Computed values

hexagonal La$_3$CuGeSe$_7$ [No. 173] / r2SCAN+rVV10 and r2SCAN / mean longitudinal polar phonon: 22 meV
tetragonal Li$_2$CN$_2$ [No. 139] / DFT-r2SCAN / mean longitudinal polar phonon: 83 meV